Calculated properties

* amorphous Ga2O3, O atom (bonded to 3 Ga; 3.08 Å from the defect) at an O vacancy (charge +2; the missing O was bonded to 3 Ga; nearest metals Ga at 1.7 Å, Ga at 2.0 Å, Ga at 2.8 Å, Ga at 3.3 Å and Ga at 3.3 Å): r²SCAN (remark: such values missed their lab check; a learned potential made the glass; includes a lasting rearrangement of the glass) ¹⁷O NMR quadrupolar coupling parameter C_Q 6.25 MHz, quadrupolar asymmetry parameter ηQ 0.51
* amorphous In-Ga oxide (In:Ga = 1:5), O atom (bonded to 1 In and 2 Ga at 1.83 to 2.19 Å), defect-free, quenched sample 5: LAK on r²SCAN geometries (remark: such values missed their lab check; a learned potential made the glass) ¹⁷O NMR quadrupolar coupling parameter C_Q 4.92 MHz
* In-Ga-Zn oxide (amorphous, 3:2:1 metal atomic ratio), O atom (bonded to 2 In and 1 Ga at 1.85 to 2.19 Å), non-defective cell, melt-quench realization 5: LAK on r²SCAN geometries (remark: such values missed their lab check; a learned potential made the glass) ¹⁷O NMR quadrupolar coupling parameter C_Q 2.56 MHz
* In-Ga-Zn oxide (amorphous, 1:2:1 metal atomic ratio), O atom (bonded to 1 In, 1 Ga and 2 Zn; 3.18 Å from the defect) at an O vacancy (charge 0; the missing O was bonded to 2 Ga and 2 Zn; nearest metals Ga at 1.3 Å, Zn at 1.8 Å, Zn at 2.0 Å, Ga at 2.4 Å and Ga at 3.2 Å): HSE06 on r²SCAN geometries (remark: such values missed their lab check; a learned potential made the glass; includes a lasting rearrangement of the glass) ¹⁷O NMR quadrupolar coupling parameter C_Q 2.92 MHz
* amorphous Ga-Zn-O with Ga:Zn = 1:2, O atom (bonded to 4 Zn; 3.85 Å from the defect) at interstitial H (charge -1; as a hydroxyl; nearest metals Zn at 2.5 Å, Ga at 2.5 Å, Zn at 2.6 Å, Zn at 2.7 Å and Zn at 3.0 Å): HSE06 on r²SCAN geometries (remark: such values missed their lab check; a learned potential made the glass; metals trap two of the electrons, and in HSE06 such forms are almost never as stable as charge +1; includes a lasting rearrangement of the glass) ¹⁷O NMR quadrupolar coupling parameter C_Q -1.74 MHz
* In-Ga-Zn oxide (amorphous, 1:1:2 metal atomic ratio), O atom (bonded to 1 In and 2 Zn; 2.28 Å from the defect) at an O vacancy (charge +2; the missing O was bonded to 2 In and 2 Zn; nearest metals Zn at 2.3 Å, In at 2.3 Å, In at 2.4 Å, Zn at 2.9 Å and Zn at 3.2 Å): HSE06 on r²SCAN geometries (remark: such values missed their lab check; a learned potential made the glass; includes a lasting rearrangement of the glass) ¹⁷O NMR quadrupolar coupling parameter C_Q 3.43 MHz
* amorphous In-Zn oxide (In:Zn = 1:2), O atom (bonded to 2 In and 2 Zn at 1.90 to 2.27 Å), defect-free, quenched sample 7: LAK on r²SCAN geometries (remark: such values missed their lab check; a learned potential made the glass) ¹⁷O NMR quadrupolar coupling parameter C_Q 1.37 MHz
* amorphous In-Zn oxide (In:Zn = 1:3), O atom (bonded to 4 Zn; 3.22 Å from the defect) at interstitial H (charge +1; as a hydroxyl; nearest metals Zn at 2.4 Å, Zn at 2.5 Å, Zn at 2.7 Å, In at 2.8 Å and Zn at 3.0 Å): HSE06 on r²SCAN geometries (remark: such values missed their lab check; a learned potential made the glass) ¹⁷O NMR quadrupolar coupling parameter C_Q -2.15 MHz
* amorphous Ga-Zn-O with Ga:Zn = 1:1, O atom (neighbours Ga at 1.82 Å (which has 4 O), Zn at 1.91 Å (4 O), Zn at 1.98 Å (4 O); 3.44 Å from the defect) at an O vacancy holding two H (charge 0; as two H on metals; the missing O was bonded to 2 Ga and 1 Zn; nearest metals Ga at 1.8 Å, Ga at 1.9 Å, Zn at 2.4 Å, Zn at 2.6 Å and Ga at 3.4 Å): LAK on r²SCAN geometries (remark: such values missed their lab check; a learned potential made the glass; includes a lasting rearrangement of the glass) ¹⁷O NMR quadrupolar coupling parameter C_Q 3.53 MHz, quadrupolar asymmetry parameter ηQ 0.85
* In-Ga-Zn oxide (amorphous, 2:1:3 metal atomic ratio), O atom (bonded to 3 In; 3.69 Å from the defect) at interstitial H (charge +1; as a hydroxyl; nearest metals Zn at 2.4 Å, Zn at 2.5 Å, Zn at 2.6 Å, Ga at 2.9 Å and Zn at 3.2 Å): HSE06 on r²SCAN geometries (remark: such values missed their lab check; a learned potential made the glass; includes a lasting rearrangement of the glass) ¹⁷O NMR quadrupolar coupling parameter C_Q 4.22 MHz
* In-Ga-Zn oxide (amorphous, 2:3:1 metal atomic ratio), O atom (bonded to 2 In and 1 Ga at 1.88 to 2.16 Å), non-defective cell, melt-quench realization 4: r²SCAN with semicore states (remark: such values missed their lab check; a learned potential made the glass) ¹⁷O NMR quadrupolar coupling parameter C_Q 5.35 MHz
* In-Ga-Zn oxide (amorphous, 3:1:1 metal atomic ratio), O atom (bonded to 2 In and 1 Ga at 1.94 to 2.09 Å), non-defective cell, melt-quench realization 8: LAK on r²SCAN geometries (remark: such values missed their lab check; a learned potential made the glass) ¹⁷O NMR quadrupolar coupling parameter C_Q 3.38 MHz